Calculated properties

Task: estimate the DFT-r2SCAN result for HfTi₂ [#191] (remark: metallic, and in good metals electrons carry most of the heat).
Answer: Wiedemann–Franz electronic thermal conductivity at 300 K 13 W/m·K, B/G ratio 1.62, longitudinal speed of sound 4.91 km s⁻¹, S-wave velocity VS 2.85 km s⁻¹, average sound velocity 3.17 km s⁻¹, Debye temperature θD 352 K and minimum lattice thermal conductivity κ_min 0.83 W/m·K

Task: estimate the DFT-r2SCAN result for Nb2Co3Si [P63/mmc] (remark: metallic, and in good metals electrons carry most of the heat).
Answer: κe at 300 K (Wiedemann–Franz, PBEsol) 6.9 W/m·K, B/G ratio 1.75, longitudinal speed of sound 6.58 km s⁻¹, S-wave velocity VS 3.75 km s⁻¹, average sound velocity 4.16 km s⁻¹, Debye temperature θD 533 K and minimum lattice thermal conductivity κ_min 1.4 W/m·K